Ta2Nb2As5P3 (space group P1); HSE06; excess enthalpy over a mechanical mixture of Cm TaNbAs4 and Cm TaNbP4 21.53 meV atom⁻¹